DFT results

- gas-phase dissociative ionization e⁻ + Mo(EtCp)(CO)2(NO) → Mo(CO)2(NO)⁺ + EtCp + 2 e⁻: B2GP-PLYP-D3(BJ)//ωB97X-D3(BJ) (remark: not checked against measurements) thermochemical threshold energy at 0 K 12.12 eV
- β-Si3N4(0001) with NH2 and NH coverages of 6.0 and 6.0 nm⁻², band of the antisymmetric Si-N stretch of NH bonded to two Si (one mode per cell) at the reacting site after the step N-H* + SiMe3Cl → N-SiMe2Cl* + CH4, cell area 1.5 nm²: rev-vdW-DF2 (remark: not checked against measurements; the product may have lower forms) infrared intensity (per cell, field normal to the surface) 120 km/mol
- amorphous InGaZnO4 of low density (4.75 g/cm³), In atom (neighbours O at 2.04, 2.06, 2.10 and 2.10 Å; nearest metal Zn at 3.03 Å; 4.46 Å from the defect) at an O vacancy (charge +1; the missing O was bonded to 2 In and 1 Ga; nearest metals In at 1.6 Å, Ga at 1.9 Å, Zn at 2.5 Å, In at 2.8 Å and Ga at 3.0 Å): LAK on r2SCAN geometries (remark: not checked against measurements; a learned potential made the glass; the isotropic part lacks core polarization; this form is never the stable one in HSE06) isotropic ¹¹⁵In hyperfine coupling 80.0 MHz, principal ¹¹⁵In hyperfine value (smallest in size) 75.0 MHz, principal ¹¹⁵In hyperfine value (middle in size) 76.0 MHz, principal ¹¹⁵In hyperfine value (largest in size) 88.0 MHz
- wurtzite AlN (P63mc), interstitial H next to interstitial N, charge +1, spin 1/2, about C1 symmetry, nucleus: Al with 4 N at 1.85 to 1.87 Å, 1.85 Å from the atom with the most spin: PBEsol on HSE06 geometries (remark: the isotropic part lacks core polarization) isotropic ²⁷Al hyperfine coupling a -18.5 MHz, axial ²⁷Al hyperfine coupling b (A∥ = a + 2b) 0.58 MHz
- polar o-ZrO2 with 6.25% of the cations replaced by Y and 1.56% of the O sites left vacant as compensation, (111) thin film, +1% epitaxial strain, one Zr30Y2O63 SQS supercell, lowest unconstrained path found for ferroelectric switching of 32 f.u.: HSE06 on r2SCAN+rVV10 geometries theoretical band gap (at the transition state) 5.2 eV
- aqueous [TiF2(H2O)4]⁺, octahedral, doublet: B3LYP-D4/C-PCM with no outer waters O-H bond length of the most positive H 0.972 Å, zero-point energy 265.5 kJ/mol, coordination number of Ti 6
- free-standing Hf0.5Zr0.5O2 slab (parent phase: tetragonal P42/nmc, orientation: (110), cation layers: 6), 4 H2O adsorbed on each side of the slab per 26 Å² cell, Hf and Zr on alternating planes, indexed to a 3.6 × 3.6 × 5.2 Å bulk cell: r2SCAN+rVV10 (remark: this method missed its lab check) surface energy (mean of both faces, relative to the crystal and free H2O at 0 K) -1.2 J/m2, energy change from the bare film (per H2O taken up, negative if favorable) -1.378 eV
- gas-phase reaction Si(NMe2)3(dmae) → Si(NMe2)3 + dmae, dmae: 2-dimethylaminoethoxo: ωB97M-V//PBE0-D3(BJ) (remark: not checked against measurements) bond dissociation enthalpy at 298 K 510.4 kJ/mol, Gibbs energy of reaction at 298 K and 1 bar 443 kJ/mol, Gibbs energy of reaction at 500 K and 1 bar 395 kJ/mol, Gibbs energy of reaction at 700 K and 1 bar 347 kJ/mol
- HCOO/Rh(211): RPBE//rev-vdW-DF2 (remark: the same calculation in rev-vdW-DF2 missed its lab check) formation energy (against H2O(g), CH4(g) and H2(g)) 1.43 eV
- bare Cu(111), one impact of a neutral 25 eV Ar atom, incident along the normal, aimed at a point 0.1 Å from the middle of the widest gap between the top atoms, on a line that passes 1.36 Å from Cu at the top and 1.47 Å from Cu at the top, slab at 0 K, at the moment of the greatest force on the projectile: PBEsol on r2SCAN geometries (remark: not checked against measurements; one trajectory, not a mean) potential energy (relative to the slab at rest and the projectile far away) 12.36 eV
- aqueous conversion of [B(O2)(OH)3]²⁻ (tetrahedral, singlet, ligand bound by 1 O) to [BO(O2)(OH)]²⁻ (trigonal planar, singlet, ligand bound by 1 O), balanced by liquid water; ligand, in any protonation state: peroxide: ωB97M-V/SMD//B3LYP-D4 with no outer waters (remark: not checked against measurements) standard Gibbs energy change at 25 °C -0.3 kJ/mol
- methylated amorphous SiO2 (a model of SiOCH), with 2.8 Si-CH3 and 1.4 OH per nm², carrying the product of O-H* + RuCp2 → O-Ru(C5H5)* + CpH, reaction Ru(C5H5)* + H2 → RuH* + CpH, 1.45 nm² supercell: HSE06-D3(BJ)//r2SCAN+rVV10 (remark: not checked against measurements; one patch of a glass that a learned potential made; the slab may have a lower form) reaction energy (from the separated reactants to the adsorbed products) -0.07 eV, reaction energy (from the separated reactants to the separated products) 2.79 eV, desorption energy of the gaseous product 2.86 eV
- the reaction iPr-amd* → CH3CH(CH3)NC(CH3)NC(CH3)CH3* + H* on Ni-terminated δ-Ni2Si(100) (axes b < a < c), iPr-amd: N,N'-diisopropylacetamidinate: optB88-vdW//rev-vdW-DF2 (remark: the same calculation in rev-vdW-DF2 missed its lab check) activation barrier from the adsorbed reactant 1.12 eV
- gas-phase reaction V(NtBu)Et3 → V(NtBu)HEt2 + C2H4: PBE0-D3(BJ) (remark: not checked against measurements) reaction enthalpy at 298 K 136.5 kJ/mol, reaction entropy at 298 K and 1 bar 123 J/(mol K)
- reaction cyclo[CH(Si)CHCHCHCH]* → (Cp)* + Si* on Si-terminated IrSi(011) (axes b < a < c): r2SCAN+rVV10//rev-vdW-DF2 (remark: the same calculation in rev-vdW-DF2 missed its lab check) activation barrier from the adsorbed reactant 0.49 eV
- clean (110) surface of tungsten, reaction Hf(NEtMe)4 → C12H31HfN4* + H* (by C-H scission; Hf(NEtMe)4 = tetrakis(ethylmethylamido)hafnium) at a full inhibitor layer of butanethiol (bound by BuSH → C4H9* + S* + ½ H2; 2.7 per nm²), 1.48 nm² supercell: rev-vdW-DF2//r2SCAN+rVV10 (remark: not checked against measurements; its electronic state is in doubt; the inhibitors move aside, over an unknown barrier) activation barrier (from the adsorbed state) 1.16 eV
- the gas-phase ion-pair formation e⁻ + SiCl(OH)3 → SiCl(OH)2⁺ + OH⁻ + e⁻: CCSD(T)//ωB97X-D3(BJ) (remark: not checked against measurements) thermochemical threshold energy at 0 K 11.16 eV
- gas-phase dissociation Ta(NtBu)Br2⁺ → TaBr2 + NtBu⁺ (rearranged): ωB97M-V//ωB97X-D3(BJ) (remark: not checked against measurements; a ground state's spin is unsure) dissociation energy at 0 K 4.54 eV
- reaction cyclo[CH(SiI)CHCHCHCH]* → cyclo[CH(Si)CHCHCHCH]* + I* on Si-terminated hexagonal MoSi2(10-11): harmonic transition-state theory on RPBE//rev-vdW-DF2 (remark: the surface itself rearranges) log10 of the backward rate constant in s⁻¹ (300 °C, per site at unit coverages) 4.4
- elimination of neutral H2O from gaseous BCl3(OH2)⁻ (a loosely bound anionic complex) to form BCl3⁻: ωB97M-V//ωB97X-D3(BJ) (remark: not checked against measurements) dissociation energy at 0 K 0.74 eV
- anatase TiO2 with 1 La for Ti and 1 interstitial H in 8 formula units, lowest arrangement found, stress-free, space group P1: r2SCAN+rVV10 (remark: not checked against measurements) effective coordination number of La 5.7, largest displacement of La from its ideal site 0.13 Å, largest displacement of O from its ideal site 0.96 Å, mean bond length of H 0.977 Å, shortest bond of H 0.977 Å, effective coordination number of H 1
- gaseous LaCl(NMe2), name: chloro(dimethylamido)lanthanum: ωB97M-V//ωB97X-D3(BJ) (remark: not checked against measurements) adiabatic electron affinity 0.86 eV
- an isolated pair of neutral Se and Ir atoms, lowest electronic state found, spin-unrestricted: scalar-relativistic MP2 (remark: unlike r2SCAN's) net number of unpaired spins (2 Å apart) 1
- gas-phase dissociation WF5(OtBu) → WF4(OtBu) + F: ωB97M-V//ωB97X-D3(BJ) (remark: not checked against measurements) bond dissociation energy at 0 K 4.94 eV